Computed values

Na2OsO5 (P2_1/c) / r2SCAN / energy of formation -1.41 eV per atom
GdZn3 (Pnma) / r2SCAN / energy of formation -0.37 eV per atom